DFT results

According to r²SCAN, B2 CoAl (Pm-3m) has a ρ_calc of 6.27 g/cm3, a formation energy with respect to competing phases of -98 meV per atom, a cohesion energy of 4.70 eV atom⁻¹ and an electronic density of states at the Fermi level N(EF) of 0.18 per eV per atom. When it is measured, the density is 6.04 g/cm³ (cubic, theoretical density).
According to r²SCAN, Ga2Pd9Fe (P4/mmm) has a shear modulus G of 48 GPa and a modulus of elasticity of 131 GPa.
At the HSE level, Y5Gd3O12 (P1) shows a calculated smallest direct band-gap energy Eg,dir of 5.44 eV.
According to r²SCAN, Cd3Au2K (C2/m) has a ρ_calc of 8.15 g/cm3, a formation energy with respect to competing phases of 42 meV per atom, a cohesion energy of 2.05 eV atom⁻¹ and an electronic density of states at the Fermi level N(EF) of 0.37 per eV per atom.